Calculations on ZrSnS3Te (space group P2) (periodic 2/2 multilayer) with AM05 yield a calculated band-gap energy of 1.16 eV. With HSE06@PBE, we obtain for WMoSeSTe2 (space group P3m1) (periodic 2/2 multilayer) a calculated band-gap energy of 0.65 eV.